- (10-11)-oriented hexagonal Sc2MgN surface (P63/mmc): LDA surface energy per unit area 1.39 J m-2
- Zr4Zn3 (P6/mmm), (10-12) surface: r2SCAN surface energy per unit area 1.68 J m-2
- (10-12)-oriented hexagonal SrCuP surface (P63/mmc): r2SCAN surface energy per unit area 0.85 J m-2
- (111)-oriented orthorhombic La2Ga4O9 surface (Pbam): r2SCAN (remark: perhaps lowered by a distortion) surface energy per unit area 0.86 J m-2
- (011)-oriented monoclinic barium pentatitanate surface (P21/c): r2SCAN+rVV10 surface energy per unit area 1.06 J m-2
- (210)-oriented monoclinic InSb15Br48 surface (Cm): r2SCAN+rVV10 surface energy per unit area 0.16 J m-2
- Sc2MnFe3 (R-3m), (11-20) surface: r2SCAN surface energy per unit area 2.00 J m-2
- La2AgSe (Cmcm), (101) surface: r2SCAN surface energy per unit area 0.69 J m-2